Simulation summary

formula	space group	case	theory	remark	result
gaseous Pd(CO)4⁻	-	doublet, in loosely held pieces, anion of: tetracarbonylpalladium	ωB97X-D3(BJ)	-	zero-point energy 0.746 eV
gas-phase dissociative ionization e⁻ + Mg(OMe)2 → Mg(OMe) + OCH3⁺ (rearranged) + 2 e⁻	-	-	PBE0-D3(BJ)//ωB97X-D3(BJ)	not checked against measurements	thermochemical threshold energy at 0 K 11.11 eV
wurtzite GaN with 16.7% Mg and 8.33% Nb on the cation sublattice	-	zero pressure, single Ga₃₆Mg₈Nb₄N₄₈ SQS realization, uniform (no nucleation or domain walls) switching through the layered hexagonal structure	r2SCAN+rVV10	not checked against measurements	switching barrier 315.8 meV per formula unit; energy of the reversed state relative to the start, with the dopants left in place 4.8 meV per formula unit; spontaneous polarization (half the charge switched along c) 128.9 μC/cm²
Rh(CH₂CHCH₂)(CH₂CHCH) on the mixed aluminum/rhodium-terminated RhAl (110) surface	-	-	rev-vdW-DF2	-	net Bader charge on the adsorbate -1.02 e; work function change on adsorption (one adsorbate per 1.01 nm²) -0.85 eV; highest harmonic wavenumber of the adsorbate 3118 cm-1
amorphous In-Ga-Zn-O (In:Ga:Zn = 1:3:6)	-	O atom (neighbours Zn at 1.96 Å (which has 4 O), Zn at 1.97 Å (4 O), Zn at 1.98 Å (4 O), Zn at 2.10 Å (4 O); 2.47 Å from the defect) at interstitial H (charge 0; as H on metal; nearest metals Zn at 1.7 Å, In at 2.3 Å, Zn at 2.5 Å, Ga at 2.6 Å and Ga at 3.2 Å)	LAK on r2SCAN geometries	a learned potential made the glass; the structure isn't a minimum in HSE06; this form is never the stable one in HSE06	isotropic ¹⁷O hyperfine coupling -34.9 MHz; principal ¹⁷O hyperfine value (smallest in size) -21.8 MHz; principal ¹⁷O hyperfine value (middle in size) -21.9 MHz; principal ¹⁷O hyperfine value (largest in size) -61.0 MHz
elementary step Ni(CO)₃* → Ni(CO)₂* + CO* on NiAl(110) with mixed Al/Ni termination	-	-	optB88-vdW//rev-vdW-DF2	the same calculation in rev-vdW-DF2 missed its lab check	activation barrier from the adsorbed reactant 0.28 eV
SiI4 adsorbed on bare Mo(110)	-	coverage 0.89 per nm², reacted: split into Si (on Mo) and 4 × I (on Mo), 4 I-Si bonds opened	rev-vdW-DF2	-	shortest bond from adsorbate Si to surface Mo 2.49 Å
amorphous gallium zinc oxide with an atomic Ga:Zn ratio of 1:5	-	Zn atom (neighbours O at 1.97, 1.98, 2.01 and 2.02 Å; nearest metal Zn at 3.03 Å; 2.3 Å from the defect) at an O vacancy holding two H (charge +1; as two H on metals; the missing O was bonded to 2 Ga and 1 Zn; nearest metals Ga at 1.7 Å, Zn at 1.8 Å, Ga at 2.9 Å, Zn at 3.5 Å and Zn at 3.5 Å)	LAK on r2SCAN geometries	a learned potential made the glass; this form is never the stable one in HSE06	net s spin on the atom (in its PAW sphere) -0.004 electrons; net p spin on the atom (in its PAW sphere) -0.004 electrons; net d spin on the atom (in its PAW sphere) 0.009 electrons
C₂H₂ on an a-Al₂O₃ surface with an OH density of 7.2 nm⁻²	-	coverage 0.90 per nm², reacted: C2H3O (with OH from the surface, on Al)	r2SCAN+rVV10	not checked against measurements; one small patch, and a learned potential made the glass; the surface is metastable, as it has a lower form; other products may be lower	reactive adsorption energy from the gas (negative if exothermic) -0.80 eV
amorphous In-Ga-Zn-O (In:Ga:Zn = 5:1:3)	-	O atom (bonded to 2 In and 1 Zn; 2.67 Å from the defect) at an O vacancy holding two H (charge +2; as one H on metal and a hydroxyl; the missing O was bonded to 3 In and 1 Ga; nearest metals Ga at 1.8 Å, In at 2.3 Å, In at 2.3 Å, In at 2.3 Å and In at 3.5 Å)	DFT (r2SCAN)	not checked against measurements; a learned potential made the glass; without the cell's charged background, about 0.2 eV higher per unit of positive charge; with the core hole its sign may differ	initial-state O 1s binding-energy shift (relative to its element's mean in the defect-free film) -0.18 eV; initial-state O 1s binding-energy shift (relative to the same atom without the defect) -0.12 eV
reactant complex (RC) for the insertion reaction ScBr₃ + SiCl₂ → Sc(SiBrCl₂)Br₂ in the gas phase	-	singlet spin state	PW6B95-D3(BJ)//ωB97X-D3(BJ)	not checked against measurements	enthalpy at 298 K relative to the separated reactants -126.9 kJ/mol
amorphous HfO₂ with an initial OH density of 6.7 × 10¹⁴ cm⁻², after adsorbing 6.7 × 10¹⁴ HF cm⁻²	-	cell area 1.20 nm²	r2SCAN+rVV10	a rebuilt layer, which a real surface needn't reach; one patch of a glass that a learned potential made	number of broken back bonds in the cell 8
F on O's site in a stack of amorphous HfO2 between W(110) electrodes with 6.2 more O per nm²	-	1.6 Å from the electrode's outer plane at interface 1, at a site bonded to 1 Hf + 2 W, 8.8×10¹³ per cm²	LAK	one site in one model; not checked against measurements	formation energy at the electrode's Fermi level (against F2 molecules and O2 molecules) 0.46 eV
the gas-phase silylation IrCl3 + Si2H6 → Ir(SiH3)Cl2 + SiH3Cl	-	-	CCSD(T)//ωB97X-D3(BJ)	not checked against measurements; strong spin-orbit coupling is left out; its basis overbinds saddles with such heavy atoms, so the barrier is probably too low	activation enthalpy at 298 K (from separated reactants, triplet path) -44.7 kJ/mol
isolated neutral W–Pt atom pair	-	lowest unrestricted SCF solution located	scalar-relativistic r2SCAN	-	expectation value of S² (1.6 Å apart) 2.13; expectation value of S² (1.8 Å apart) 2.31; expectation value of S² (2 Å apart) 6.03; expectation value of S² (2.2 Å apart) 6.05
amorphous indium zinc oxide with an atomic In:Zn ratio of 5:1	-	In atom (bonded to 6 O; 2.55 Å from the defect) at interstitial H (charge -1; as a hydroxyl; nearest metals Zn at 2.1 Å, In at 2.5 Å, In at 2.5 Å, In at 2.6 Å and In at 3.2 Å)	LAK on r2SCAN geometries	such values missed their lab check, which had only other elements; a learned potential made the glass; it may ionize in a larger cell; metals trap two of the electrons, and in HSE06 such forms are almost never as stable as charge +1	quadrupole coupling C_Q of ¹¹⁵In 316 MHz
intermediate of the gas-phase ligand exchange Ir(acac)(CO)2 + Si2H6 → IrH(CO)2 + CH3C(O)CHC(CH3)OSiH2SiH3	-	singlet, whose only reacting bonds are the old Ir-O and the new Ir-H; acac: acetylacetonate	PW6B95-D3(BJ)//ωB97X-D3(BJ)	not checked against measurements	enthalpy at 298 K relative to the separated reactants -30.5 kJ/mol
Hf_Mo defect 5.0 Å beneath the Si-terminated surface of tetragonal MoSi₂(112)	-	-	RPBE on rescaled rev-vdW-DF2 geometries	the same calculation in rev-vdW-DF2 missed its lab check on pure metals	substitution energy (Hf taken from solid Hf, Mo returned to solid Mo) 1.20 eV
the gas-phase reaction Al(C2H5)2(dmap) → AlH(C2H5)(dmap) + C2H4	-	dmap: 1-dimethylamino-2-propoxide	ωB97M(2)//PBE0-D3(BJ)	the same calculation in ωB97M-V missed its lab check on main-group barriers	activation enthalpy at 298 K (one step) 208.8 kJ/mol
antimony-doped 3C-SiC (F-43m) with [Sb_Si] = 4.5×10²⁰ cm⁻³ (0.926% of that sublattice)	-	neutral dopants in a periodic supercell, undoped r2SCAN lattice parameters, without SOC	DFT (r2SCAN)	the same calculation in HSE06 missed its lab check	calculated change in the band gap (undoped host with as many electrons in jellium) -0.004 eV; optical effective mass (undoped host with as many electrons in jellium) 0.326 m_e; unscreened plasma energy (undoped host with as many electrons in jellium) 1.38 eV
bixbyite In₂O₃	Ia3̄	Sc on the In site (Sc_In), S = 1/2 center of charge +1 and roughly C1 symmetry, on the In site coordinated by 6 O at 2.19 Å on average	hybrid DFT (HSE06)	-	net spin on all the In atoms -0.03 electrons; net spin on all the O atoms 1.04 electrons; net spin on all the Sc atoms -0.01 electrons
cubic Cu	Fm3̄m	adsorbed Se* on the (111) facet, step adsorption of Se on unreconstructed Cu(557), A steps ({100} microfacets), 12.4 Å wide terraces, 1 Se per 7.6 Å of step, binding to 2 Cu in the edge row, 2 at the step bottom and 1 in the terrace	RPBE on rescaled PBEsol geometries	not checked against measurements	energy relative to its best terrace site -0.37 eV
gaseous IrClBr⁻	-	triplet, anion of: bromochloroiridium	ωB97X-D3(BJ)	-	Hirshfeld charge on the Ir atom -0.22 e; Hirshfeld charge on the Cl atom -0.39 e; Hirshfeld charge on the Br atom -0.40 e; Hirshfeld spin population on the Ir atom 1.78; Hirshfeld spin population on the Cl atom 0.11; Hirshfeld spin population on the Br atom 0.11
Si-H/NH-terminated β-Si₃N₄(0001) (6.0 and 6.0 nm⁻², respectively)	-	aniline adsorbed, supercell area of 1.50 nm²	optB88-vdW//r2SCAN+rVV10	not checked against measurements	molecular adsorption energy (negative if bound) -0.75 eV
cubic Ir	Fm3̄m	freestanding [110]-oriented nanowire, 0.82 nm in diameter,, 10-atom repeat unit	PBEsol on rescaled r2SCAN geometries	functionals differ widely on its moments	largest atomic magnetic moment 0.00 μB
a free-standing (100) film of 6 cation layers cut from polar orthorhombic (Pca21) ZrO2	-	polar axis c, with 2 × (O replaced by NH) on each face per 26 Å² cell	r2SCAN+rVV10	not checked against measurements	mean bond length in cation layer 1 (counted from the surface, mean of both faces) 2.081 Å; mean bond length in cation layer 2 (counted from the surface, mean of both faces) 2.145 Å; mean bond length in cation layer 3 (counted from the surface, mean of both faces) 2.142 Å
cubic InSb	F4̄3m	1/6[112̄](111) slip, glide set, 2% biaxial tensile strain in the slip plane	DFT (r2SCAN)	not checked against measurements	unstable stacking fault energy (relaxed only along the normal) 840 mJ/m²; fraction of the slip at the energy's maximum (relaxed only along the normal) 0.5; greatest restoring stress (relaxed only along the normal) 10.07 GPa; fault energy after the whole slip (relaxed only along the normal) 40.4 mJ/m²
zinc-blende Ge₀.₅Si₀.₅	-	O interstitial (Oᵢ), modeled as ordered, uncharged defects at 1E20/cm³	r2SCAN + T-matrix and Boltzmann transport	this method missed its lab check; the real, disordered material conducts heat much less well; rough, as an atom is too loosely held to be harmonic	lattice thermal conductivity at 300 K (with only the defect's force-constant change, as if it had no mass) 65.2 W/(m K)
a-MoO₃ surface (4.1 OH nm⁻²) representing the native oxide of molybdenum	-	reaction OH* + AcOH → OAc* + H2O (AcOH = acetic acid), supercell area 1.46 nm², p_gas = 10 Pa	transition-state theory on HSE06-D3(BJ)//r2SCAN+rVV10	r2SCAN+rVV10 missed its lab check on sticking probabilities; a lower path may exist; one patch of a glass that a learned potential made	Arrhenius activation energy of the reaction from the adsorbed state (250 °C) 0.56 eV; log10 of the rate constant of the reaction from the adsorbed state in s⁻¹ (250 °C) 6.9; log10 of the reverse rate constant in s⁻¹ (250 °C) 11.9; log10 of the reaction probability per collision (250 °C) -2.8
anatase TiO2 with 6 Hf for Ti in 8 formula units	-	one quasi-random cell, stress-free	r2SCAN+rVV10	this method missed its lab check; these methods wrongly put other TiO2 phases below rutile	energy relative to the rutile phase 18.8 meV per formula unit
HfZrO4	Pc	C on O's site next to interstitial H, polar orthorhombic phase, Hf and Zr in alternate (001) planes, charge +3, at a 3-fold site of O, C1 symmetry, local vibrational mode: the 2nd highest of 5, a bend or wag of H across its bond to C	PBEsol at r2SCAN's lattice	the structure may be metastable in r2SCAN	harmonic wavenumber 1299 cm-1
tetragonal PbTiO₃	-	Sb on the Ti site (Sb_Ti)	hybrid DFT (HSE06)	this method missed its lab check	highest stable charge 1 e; lowest stable charge -1 e